Computed values

Within r2SCAN+rVV10, MoCl5 adsorbed on a full inhibitor layer of pyrrole (bound by pyrrole → C4H4N* + ½ H2; 4.6 per nm²), less one molecule per cell, on bare Mo(110) slab (1.54 nm² supercell) (remark: the inhibitors move aside, over an unknown barrier) is found to have a shortest adsorbate–surface Cl–Mo distance (Cl of the adsorbate, Mo of the surface) of 2.43 Å, a d(Mo_mol···N_inh), shortest of 2.17 Å, a vertical position of the precursor's Mo atom relative to the topmost non-hydrogen atom of the unperturbed layer, positive above of -0.5 Å and a Bader charge of the adsorbate of -1.18 e.